LiTaOF4 (space group I-4) was studied in r2SCAN+rVV10, where its mean atomic volume equals 12.7 A^3/atom. Within r²SCAN, KRuSe2 (space group C2/c) is found to have a heat of formation of -0.68 eV atom⁻¹. actinium copper oxide (Ac2Cu2O5) (space group Pbam) was studied in r2SCAN linear response, where its width of the magnon spectrum calculated by linear response equals 382 meV, its Weiss temperature from linear-response exchange parameters equals -252 K, its linear-response magnon speed equals 179.4 km/s and its linear-response MFA antiferromagnetic transition temperature T_N equals 432 K. BeGeV2O8 (space group P-4) was studied in r²SCAN, where its mean atomic volume equals 17.0 A^3/atom.